DFT results

| Crystal | Space group | Theory | Energy of mixing from Ru2Al3 and Ru2Ge3 in the I4/mmm structure [meV/atom] |
|---|---|---|---|
| Ru<sub>4</sub>Al<sub>3</sub>Ge<sub>3</sub> (ruthenium aluminum germanide) | Cmmm | PET-OMat-S (machine-learned potential) | -44.63 |